| Formula | Theory | Remark | Log10 of the rate constant in cm³ molecule⁻¹ s⁻¹ (100 °C, high-pressure limit) | Log10 of the rate constant in cm³ molecule⁻¹ s⁻¹ (200 °C, high-pressure limit) | Log10 of the rate constant in cm³ molecule⁻¹ s⁻¹ (300 °C, high-pressure limit) | Log10 of the rate constant in cm³ molecule⁻¹ s⁻¹ (400 °C, high-pressure limit) |
|---|---|---|---|---|---|---|
| gas-phase ligand transfer Nb(N(CH3)2)5 + SiH2Cl2 -> Nb(N(CH3)2)4Cl + SiH2ClN(CH3)2 | transition-state theory with Eckart tunneling on ωB97M-V//ωB97X-D3(BJ) | not checked against measurements | -20.0 | -19.4 | -19.0 | -18.6 |